Simulation summary

Formula, Symmetry, System, Functional, Remark, Barrier for holes from silicon by HSE06 [eV]
Hf2O8SnTi, P2, "(100)-oriented surface, against: Si", "band alignment (HSE06, as a correction to r2SCAN+rVV10)", about 0.3 eV more on a face of like energy, 3.48